Computed values

crystal; symmetry; system; functional; remark; γ_surf [J/m^2]
Ga₅P₂Sb₃; Imm2; (100) face, 8.3 Å thick film; LDA; doubtful: it includes the strain energy of another functional's geometry; 0.70
Pd₈InGa₂; Immm; (001) face, 6.1 Å thick film; HSE06; doubtful: it includes the strain energy of another functional's geometry; 1.40
Ni₃B; I-4; (110) face, 11.8 Å thick film; LDA; doubtful: it includes the strain energy of another functional's geometry; 2.56
K2PtCl6-type K₂TiCl₆; -; (111) face, 16.9 Å thick film; HSE06; -; 0.05
KHS; R3m; (11-20) face, 4.9 Å thick film; mBEEF; -; 0.25
MgAuSb; F-43m; (110) face, 9.1 Å thick film; r2SCAN+D3(BJ); -; 0.89
Ti₂N₂S; Cmc2₁; (010) face, 8.9 Å thick film; PET-MAD-S 1.6 (machine-learned potential); -; 1.27
NbPdSi; Pnma; (110) face, 9.7 Å thick film; GGA-PBEsol; -; 2.51
Sc2ZrN3; P-3m1; (10-10) surface, 13.8 Å film; GGA-PBEsol; -; 2.97
CaCuAs; I4₁md; (110) face, 4.3 Å thick film; r²SCAN; -; 0.89
CaPtCuGa₂; P4/nmm; (100) face, 4.3 Å thick film; SG4; doubtful: it includes the strain energy of another functional's geometry; 1.16
SrGaSi; P-6m2; (11-20) face, 22.9 Å thick film; HSE12s; doubtful: it includes the strain energy of another functional's geometry; 0.80
MgPtSn; P-62m; (10-10) surface, 17.2 Å film; r²SCAN; -; 1.18
Ir₈Pd; I4/mmm; (001) face, 5.7 Å thick film; PET-MAD-S 1.6 (machine-learned potential); -; 2.85
Ti2Au3; P4/nmm; (100) surface, 8.4 Å film; GGA-PBEsol; -; 2.08
Ga2Ti2O7; P21/c; (010) surface, 9.8 Å film; GAM; doubtful: it includes the strain energy of another functional's geometry; 0.68
SrAu₂Ga; P6₃/mmc; (11-20) face, 11.3 Å thick film; r2SCAN+SOC; doubtful: it includes the strain energy of another functional's geometry; 0.83
FeCo5; Cmmm; (010) surface, 15.8 Å film; GGA-PBEsol; -; 3.03
V₁₀Mn; C2/m; (001) face, 4.9 Å thick film; GGA-PBEsol; -; 3.12
VSnO₄; I4₁md; (110) face, 6.9 Å thick film; r²SCAN; -; 1.09
Ta₆Nb; R-3; (11-20) face, 12.3 Å thick film; SevenNet-0 (machine-learned potential); -; 2.52
PbSnSSe; R3m; (11-20) face, 10.5 Å thick film; r²SCAN; doubtful: the cells may differ in a second way, such as a distortion that only some of them made, so their differences needn't come from the stated change; 0.32
Ta₆W₅Al; Immm; (001) face, 20.5 Å thick film; PET-OMat-S (machine-learned potential); -; 2.93
CaMnFeGe2; I-4m2; (100) surface, 3.9 Å film; r²SCAN; doubtful: it includes the strain energy of another functional's geometry; 1.26